Computed values

crystal  space group  system  method  remark  E_f [eV atom⁻¹]
MgPdGa  P-62m  -  SevenNet-0 (machine-learned potential)  -  -0.62
Ta3Nb3W4Mo2  I4/mmm  -  DFT (PBEsol)  -  -0.11
Zr3CP  Cmcm  -  PET-OMAD-S (machine-learned potential)  -  -1.16
CdSn7O8  Pmm2  sheet, 1 layer  r2SCAN meta-GGA  doubtful: it includes the strain energy of another functional's geometry  -1.25